Computed values

Compound	Space group	Functional	Result
C8H9N3	P21/c	r2SCAN+rVV10	density of states effective mass for electrons 5.7 mₑ; effective density of states in the conduction band at 300 K 3.4e+20 cm^-3; E_CB2 − E_CB1 0.00 eV; effective mass (holes) 12 mₑ; density of states effective mass of holes 12 mₑ; effective density of states in the valence band at 300 K 1e+21 cm^-3
Ag2 Cr2 Ge1 S6	C2/m	r2SCAN shifted to the HSE06 gap	calculated onset energy in excess of the band gap Eg 0.25 eV; absorption threshold for vertical transitions at α = 10 μm⁻¹ 2.84 eV; α_dir(589 nm) 0.00 per μm; ideal solar cell efficiency η (thickness L = 0.5 μm, direct absorption) 14.0 %
Sr2YCu3O7	Pmmm	DFT (r2SCAN)	net magnetization 0.00 μB/atom
Er1 Ge2 Ni2	I4/mmm	DFT (r2SCAN)	Er 5d partial density of states at the Fermi level per eV per Er atom 0.65; Ni 3d partial density of states at the Fermi level per eV per Ni atom 0.75; Ge 4s partial density of states at the Fermi level per eV per Ge atom 0.038; Ge 4p partial density of states at the Fermi level per eV per Ge atom 0.31